Computed values

HSEsol gives the (001) surface of rock-salt SnTe in Fm-3m (9.6 Å film) an EA of 3.90 eV. Measurements on SnTe (Fm-3m) find an electron affinity of 4.2 eV (8e+20 carriers per cm³, from Al-Al2O3-SnTe junction, tunnelling).
PBEsol predicts that a (100) slab of tetragonal LiCoPO₄ (lithium cobalt phosphate) in I-4 (7.1 Å film) has an EA of 5.43 eV.
HSE06 predicts that rhombohedral ordered AlP₀.₂As₀.₈(11-20) surface in R3m (8.0 Å film) has an EA of 4.01 eV.
RPBE predicts that the (10-10) surface of 2H-SiC in P63mc (13.4 Å film, hydrogen-capped) has an EA of 2.20 eV.
RPBE gives a (110) slab of wakefieldite (yttrium orthovanadate) (5.0 Å film) an EA of 4.24 eV.
SCAN gives the (010) surface of B3SbAs2 in Imm2 (15.7 Å film) an EA of 4.71 eV.
PBE+D3(BJ) gives the (11-20) surface of CsCd4P3 in R-3m (8.7 Å film) an EA of 3.06 eV.
PBE predicts that a film, in (10-10) orientation, of InAs (indium arsenide) (about 8 Å thick, with Sb for the outermost As) has an EA of 3.98 eV.
PBE+D3(BJ) gives a 2D slab of monoclinic ordered Hf₀.₅Zr₀.₂₅Ti₀.₂₅S₂ in P2/m (3 layers) an EA of 5.62 eV.
HSE06@PBE predicts that tetragonal ordered PbS₀.₅Se₀.₅(110) surface in P4mm (9.2 Å film) has an EA of 3.50 eV.
LDA gives a sheet of BiSbSeTe2 an EA of 4.45 eV.
rSCAN gives a 2D slab of rhombohedral bismuth selenide (1 layer) an EA of 4.99 eV.